DFT results

Compound, Space group, Method, Result
Ti6PdPt, Pm-3, DFT (r2SCAN), mass per unit volume 7.650 g/cm3; average nearest-neighbour interatomic distance 2.576 Å; cell length a 5.037 Å; average nearest-neighbor distance at the 14-coordinate Ti site 2.927 Å
VTaSe4, P2/c, DFT-PBEsol, mass per unit volume 7.550 g/cm3; average nearest-neighbour interatomic distance 2.445 Å; cell length a 5.642 Å; lattice constant b 7.160 Å; unit-cell parameter c 5.965 Å; lattice angle β of the conventional cell 90.71 °